Computed values

According to the study of doping limits (r²SCAN, against HSE06's band edges), Cd₂B₂O₅ (cadmium pyroborate) (No. 2) has a n-type doping limit below the conduction-band bottom of 0.31 eV and a p-type doping limit above the valence-band top of 0.89 eV.

At the r²SCAN+U level, Cl1 Gd1 O3 Ti1 (No. 12) (remark: the magnetic order is undecided) shows a largest atomic moment of 6.82 μB, a magnetisation of 0.00 T and a lead of parallel spins over the best other order of 0.0 meV per magnetic atom.

At the r2SCAN meta-GGA level, Li2GeTeO6 (R3) shows a volume of 10 Å³ per atom.

At the r²SCAN, against HSE06's band edges level, Na in an interstitial position in Mg1 S3 Zn2 (No. 36) shows a defect's donor level, below the conduction-band bottom of 0.25 eV and a defect's deepest level, from the nearer band edge of 0.25 eV.